scalar-relativistic ωB97M-V gives a free pair of neutral argon and ruthenium atoms (lowest state found, head-on (180° c.m. scattering), c.m. energies) (remark: not checked against measurements) a closest-approach distance at 1000 eV of 0.563 angstrom and a closest-approach distance at 3000 eV of 0.3853 angstrom.

ωB97M-V//ωB97X-D3(BJ) predicts that gaseous CrO(OH) (name: hydroxooxochromium) (remark: spin-contaminated) has an energy of the relaxed cation relative to the cation at the neutral geometry of -0.21 eV.

HSE06 on r2SCAN geometries gives a Ga atom (bonded to 4 O; 2.41 Å from the defect) at an O vacancy holding one H (charge +1; as H on metal; the missing O was bonded to 3 Ga; nearest metals Ga at 1.9 Å, Ga at 2.4 Å, Ga at 2.6 Å, Ga at 3.0 Å and Zn at 3.3 Å) in amorphous Ga-Zn oxide (Ga:Zn = 2:1) (remark: such values missed their lab check; a learned potential made the glass; includes a lasting rearrangement of the glass) a NQCC C_Q for Ga-71 of 28.4 MHz.

B3LYP-D4/C-PCM predicts that the first intermediate in Si–O bond rupture by aqueous OH⁻ attack on a SiF3–OSi(OH)2F cluster representing SiO2 (3 further explicit waters, etchant at 1 mol/L, associative path; at this point: adduct) has a Si(central)–O(leaving) bond length of 1.624 angstrom.

LC-ωPBE-D3(BJ)/SMD//B3LYP-D4 gives the aqueous cleavage of the Hf-O bond of Hf(OH)3-OSi(OH)3 (a cluster model of a silicate of Hf) by water (hydrolysis in pure water, 3 additional explicit water molecules) (remark: this method missed its lab check; the change with temperature is unreliable; the metal has fewer neighbors than in many solids, so may react far more easily than its film; the metal may hold too few waters; ωB97M-V's barriers on metals are below measured ones; forms with a further bridge, which can be much lower, were left out) a log10(k_Eyring/s⁻¹) per bond at 80 °C in pure water of 5.4 and a log10(k_Eyring/s⁻¹) per bond at 160 °C in pure water of 6.6.

HSE06 on r2SCAN geometries gives an O atom (bonded to 1 In, 1 Ga and 1 Zn; to 1 In, 1 Ga and 2 Zn without the defect; 2.84 Å from the defect) at an O vacancy (charge 0; the missing O was bonded to 1 In and 2 Ga; nearest metals Ga at 1.7 Å, In at 1.9 Å, Ga at 2.4 Å, In at 3.3 Å and Ga at 3.4 Å) in non-crystalline InGaZnO4 formed by cooling at 3 kelvin per picosecond (remark: such values missed their lab check; a learned potential made the glass) an electric quadrupole coupling constant C_Q of the O-17 nucleus of -4.10 MHz.

HSE06 gives H interstitial in amorphous In-Ga-Zn-O (In:Ga:Zn = 1:1:2) (simulation cell of 162 atoms, sample ID 1, Fermi level at the conduction band bottom, energies vs. ½H2) (remark: a learned potential made the glass; not checked against measurements) a ΔEf of the most stable configuration among the sites, q = +1 of -0.84 eV and a minimum formation energy across sites in the -1 charge state, excluding non-hydride configurations at -1 of 0.62 eV.

r2SCAN-D4//PBE0-D3(BJ) gives the gas-phase reaction SeH(iBu) → SeH2 + Me2C=CH2 (remark: not checked against measurements) a one-step enthalpic barrier at 298 K of 237.5 kJ mol⁻¹.

B2GP-PLYP-D3(BJ)//ωB97X-D3(BJ) predicts that the gas-phase dissociative electron attachment e⁻ + SnMe2(NMe2) → SnMe2⁻ + NMe2 (remark: not checked against measurements) has an Eth (thermochemical, 0 K) of 0.88 eV.

rev-vdW-DF2//r2SCAN+rVV10 predicts that the removal of one surface atom as H2O(g) on initially bare α-Al2O3(0001), after adsorbing 7.3 HCl per nm² (1.37 nm² cell) (remark: not checked against measurements; a rebuilt layer, which a real surface needn't reach; an upper bound) has an E_rem, lowest value among the sites found, any ligands sourced from the surface of 2.05 eV.

ωB97X-D3(BJ) gives an intermediate of the gas-phase ligand exchange TaF5 + Al(C2H5)3 → Ta(C2H5)F4 + Al(C2H5)2F (singlet, with both the old and the new bonds) a Ta–F separation for the bond that undergoes scission in the reaction of 2.07 angstrom, a Mayer bond order for the tantalum–fluorine bond that undergoes cleavage in the reaction of 0.49, an Al–C separation for the bond that undergoes scission in the reaction of 2.19 angstrom, a Mayer bond order for the aluminum–carbon bond that undergoes cleavage in the reaction of 0.41, a tantalum–carbon distance for the bond that the reaction forms of 2.33 angstrom and a tantalum-carbon bond order from Mayer analysis for the bond that the reaction forms of 0.69.

optB88-vdW//rev-vdW-DF2 predicts that CH2CN on the (110) surface of molybdenum (remark: the same calculation in rev-vdW-DF2 missed its lab check) has an E_f [CH4(g)/NH3(g)/H2(g) reference] of 1.13 eV.